F–Hf pair (neutral atoms, isolated), lowest-energy state found, separate α and β spatial orbitals; scalar-relativistic r2SCAN; expectation value of S² at a separation of 0.2 Å: 0.75; expectation value of S² at a separation of 0.25 Å: 0.75; expectation value of S² at a separation of 0.3 Å: 0.75; expectation value of S² at a separation of 0.35 Å: 0.75; expectation value of S² at a separation of 0.4 Å: 0.75; expectation value of S² at a separation of 0.45 Å: 0.76
Cl–Ni pair (neutral atoms, isolated), lowest-energy state found, separate α and β spatial orbitals; scalar-relativistic r2SCAN; expectation value of S² at a separation of 1.1 Å: 0.75; expectation value of S² at a separation of 1.2 Å: 0.76; expectation value of S² at a separation of 1.3 Å: 0.76; expectation value of S² at a separation of 1.4 Å: 0.76; expectation value of S² at a separation of 1.5 Å: 0.76; expectation value of S² at a separation of 1.6 Å: 0.77